At the SevenNet-l3i5 (machine-learned potential) level, orthorhombic Nb5Cr in Cmmm (ε_biax = -2.4% in the (010) plane) (remark: without LO-TO splitting) shows a highest Γ-point phonon frequency of 231 cm⁻¹.
According to LDA, HgSiSbH in P3m1 (remark: doubtful: it relaxed to a cell whose proportions differ from the given one's by over 8%) has a cell volume per atom of 23.6 Å^3/atom.
At the r2SCAN level, monoclinic Ga2AlP2As in Cm (under uniaxial strain of +0.8% in the [100] direction) shows a frequency of the lowest Γ-point optical mode (negative values denote imaginary frequencies) of 70.14 cm⁻¹, a direction-averaged optical dielectric constant of 9.190 and a long-wavelength index of refraction (isotropic average) of 3.031.
According to PBEsol, V2CSn MAX phase in P63/mmc has a heat of formation of -0.44 eV atom⁻¹.
According to r2SCAN+D3(BJ)-ATM+SOC, orthorhombic WZrSi2 in Imm2 has a N(E) within ~0.2 eV of EF of 0.385 states/eV per atom and a Fermi-surface average of vF of 4.924 10⁵ m/s.
According to r2SCAN, cubic MoPdNi4 in F-43m has a heat of formation of -0.02 eV atom⁻¹.
At the HSE06 level, tetragonal ScAgOSe in P4/nmm shows a cell volume per atom of 16.6 Å^3/atom.
According to PET-OMAD-S (machine-learned potential), orthorhombic Ba6NaCd2In3 in Immm (ε_biax = -1% in the (010) plane) has a cell volume per atom of 37.3 Å^3/atom.